First-principles data

Crystal & Space group & Functional & Result \\
\hline
Sr₂CuAg₃Sn₄ intermetallic & P4̄m2 & r2SCAN meta-GGA & orbital-resolved DOS at EF for Sr 4d (eV⁻¹ per Sr atom) 0.36; orbital-resolved DOS at EF for Cu 3d (eV⁻¹ per Cu atom) 0.15; orbital-resolved DOS at EF for Ag 4d (eV⁻¹ per Ag atom) 0.071; orbital-resolved DOS at EF for Sn 5s (eV⁻¹ per Sn atom) 0.062; orbital-resolved DOS at EF for Sn 5p (eV⁻¹ per Sn atom) 0.55 \\
Fe₅CoPt₄ intermetallic & Pmmm & r2SCAN meta-GGA & orbital-resolved DOS at EF for Fe 3d (eV⁻¹ per Fe atom) 0.72; orbital-resolved DOS at EF for Co 3d (eV⁻¹ per Co atom) 0.48; orbital-resolved DOS at EF for Pt 5d (eV⁻¹ per Pt atom) 0.20 \\
Sc2NiAs2 & P63/mmc & r2SCAN meta-GGA & orbital-resolved DOS at EF for Sc 3d (eV⁻¹ per Sc atom) 0.40; orbital-resolved DOS at EF for Ni 3d (eV⁻¹ per Ni atom) 0.22; orbital-resolved DOS at EF for As 4s (eV⁻¹ per As atom) 0.001; orbital-resolved DOS at EF for As 4p (eV⁻¹ per As atom) 0.056 \\
MgPtAuZn intermetallic & I4̄m2 & r2SCAN meta-GGA & orbital-resolved DOS at EF for Pt 5d (eV⁻¹ per Pt atom) 0.37; orbital-resolved DOS at EF for Au 5d (eV⁻¹ per Au atom) 0.15; orbital-resolved DOS at EF for Zn 3d (eV⁻¹ per Zn atom) 0.005 \\